tetragonal AgLa5S8 (I-4, no. 82); HSE06 hybrid DFT; cell volume per atom 23.5 Å^3/atom
orthorhombic Ge3SnTe4 (Pmmm, no. 47); rSCAN; cell volume per atom 28.2 Å^3/atom
monoclinic BaCd2K2S4 (C2/m, no. 12); PET-MAD-S 1.6 (machine-learned potential); cell volume per atom 30.3 Å^3/atom
NbIrCu4 (F-43m); DFT-LDA; cell volume per atom 12.2 Å^3/atom